Computed values

| formula | symmetry | case | method | remark | result |
|---|---|---|---|---|---|
| orthoenstatite-type MgGeO3 | - | -1.5% biaxial strain in the (001) plane | PBEsol | doubtful | hole mass (harmonic mean over directions) 6.242 m_e |
| NaMoGa2F6 (sodium molybdenum gallium fluoride) | Fm-3m, No. 225 | - | sX-LDA | - | calculated band gap 2.56 eV |
| AgAuCl4 (silver gold chloride) | C2/m, No. 12 | +1.5% uniaxial strain along [001] | HSE06+D3 | - | lattice constant a 7.486 Å; lattice constant b 6.838 Å; lattice constant c 7.634 Å; density 4.410 g/cm³; mean distance to the nearest neighbour 2.342 Å; shortest distance from Ag to its first shell of neighbours 2.626 Å |
| RbNa5As2 (rubidium sodium arsenide) | Immm, No. 71 | +1% biaxial strain in the (010) plane | PBE0 | - | calculated smallest direct gap 0.920 eV |
| Au3VTe4 (gold vanadium telluride) | P-42m, No. 111 | - | PBEsol+DMFT | - | largest lasting moment of a d shell in the paramagnet 0.429 μB; largest instantaneous moment of a d shell 1.990 μB; mass enhancement of the quasiparticles 1.262 |
| Cu-Ag compound CuAg5 | Cmmm, No. 65 | - | optB88-vdW | - | density of states within about 0.2 eV of the Fermi level 0.285 states/eV per atom |
| Zr4Rh4SbAs3 | P-43m, No. 215 | -0.75% uniaxial strain along [001] | r²SCAN | - | calculated band gap 1.31 eV |
| Ag-Cu-Al compound Ag4Cu3Al | I4/mmm, No. 139 | +3.6% uniaxial strain along [001] | HSE06 | - | density of states within about 0.2 eV of the Fermi level 0.209 states/eV per atom |
| Zr-Mn-Cu compound Zr2MnCu | Immm, No. 71 | +3% biaxial strain in the (001) plane | MACE-MPA-0 (machine-learned potential) | - | energy relative to the unstrained cell 15.31 meV/atom; mean in-plane stress, positive in tension 4.545 GPa |
| 4H-Ge | P6_3/mmc, No. 194 | - | HSE06 | - | calculated band gap 0.53 eV |
| filled skutterudite EuRu4Sb12 | - | - | r²SCAN+rVV10 | - | density of states within about 0.4 eV of the Fermi level 0.755 states/eV per atom; spin polarisation near the Fermi level 32.27 %; largest spin moment on one atom 6.499 μB |
| Rh8CuNi | P4/mmm | at 8 GPa | r²SCAN | - | lattice constant a 2.664 Å; lattice constant c 18.18 Å; density 12.17 g/cm³; mean distance to the nearest neighbour 2.596 Å; shortest distance from Rh to its first shell of neighbours 2.530 Å; longest distance from Rh to its first shell of neighbours 2.669 Å |
| Cu2STe | R3m, No. 160 | at 3 GPa | MACE-MPA-0 (machine-learned potential) | - | volume 20.4 Å³ per atom |
| TaCoSi (tantalum cobalt silicide) | R-3m, No. 166 | - | r²SCAN-L | - | volume 15.2 Å³ per atom |
| SrMnAlIn2 | P4/mmm | - | optB86b-vdW+U | not the ground state; doubtful | volume 23.7 Å³ per atom |
| Al3Sb2Se | Immm | - | HSE12s+SOC | - | density of states within about 0.2 eV of the Fermi level 0.207 states/eV per atom |
| Li12As2BiP | Imm2, No. 44 | -3.6% uniaxial strain along [010] | r²SCAN | - | mean electron effective mass 0.29 electron masses |
| RhCu6Pt | P-6m2 | - | TPSS | doubtful: it includes the strain energy of another functional's geometry | formation energy -0.03 eV per atom |
| Al2F3 | C2/m | - | r²SCAN-L | - | density of states within about 0.2 eV of the Fermi level 0.058 states/eV per atom |
| InAl2As3 (indium aluminum arsenide) | Imm2, No. 44 | -1% uniaxial strain along [001] | PBEsol | without LO-TO splitting | highest zone-center phonon frequency 352 cm⁻¹ |
| Mn-Co-Pt-Al compound MnCoPtAl | F-43m, No. 216 | - | PBEsol | - | lowest optical phonon at the zone centre (negative if imaginary) 185.0 cm⁻¹ |
| RbNa2Cu3P2 | R-3m | - | PBEsol+D3 | - | mean electron effective mass 0.11 electron masses |
| Lu3Ga2Al2N7 (lutetium gallium aluminum nitride) | R3m, No. 160 | - | HSE06 | - | density 8.984 g/cm³; mean distance to the nearest neighbour 2.184 Å; lattice constant a 3.135 Å; lattice constant c 53.16 Å; mean distance from the Lu site to its 6 nearest neighbours 2.295 Å |
| Ru-Co-Al compound Ru2CoAl4 | P4/mmm, No. 123 | - | HSE06 | - | formation energy -0.61 eV per atom |